Simulation summary

Crystal	Space group	System	Functional	Result
ordered Mg$_{0.5}$Cd$_{0.5}$S	No. 8	(010) surface, film thickness 6.1 Å	HSE06	electron affinity 3.26 eV
K2InBiCl6	R3	-	MN15	calculated largest gap near E$_{F}$ 4.657 eV; calculated energy separation between the highest filled and lowest empty states 4.657 eV
MnSnF$_{6}$	No. 2	Mg substituting for Mn, 1 in every 4 substituted	LDA+U	total spin moment per cell 5 Bohr magnetons; maximum atom-resolved spin moment 4.659 Bohr magnetons
PtCuZn$_{3}$	No. 15	(001) surface, film thickness 8.7 Å	r2SCAN+SOC	vacuum work function 4.77 eV